Formula, Space group, Functional, Result
C9H8MgN2O6, Cc, r²SCAN+rVV10, C46 3.3 GPa
C12H12N4O3, P-1, r²SCAN+rVV10, C11 20.6 GPa; C12 15.9 GPa; C13 13.5 GPa; C22 33.6 GPa; C23 9.6 GPa; C33 30.6 GPa
SrCa2MoO6, P21/c, r²SCAN, C44 52.9 GPa; C55 66.3 GPa; C66 53.2 GPa; C15 -4.1 GPa; C25 -11.8 GPa; C35 19.3 GPa
Ba(VO)2(PO4)2, P21/c, r²SCAN+U, C44 46.5 GPa; C55 35.3 GPa; C66 24.7 GPa; C15 -5.1 GPa; C25 3.4 GPa; C35 -4.8 GPa
AgZnCoF6, Cc, r²SCAN+U, C46 5.1 GPa
Zr2Co3Si, P63/mmc, r²SCAN, C11 367 GPa; C12 95.9 GPa; C13 123 GPa; C33 339 GPa; C44 57.5 GPa
Li6Be3(BO3)4, P-1, r²SCAN, C11 242 GPa; C12 60.4 GPa; C13 71.4 GPa; C22 143 GPa; C23 85.3 GPa; C33 185 GPa
Ba3AgO, C2/m, r²SCAN+rVV10, C11 33.8 GPa; C12 11.5 GPa; C13 15.5 GPa; C22 36.4 GPa; C23 14.1 GPa; C33 19.2 GPa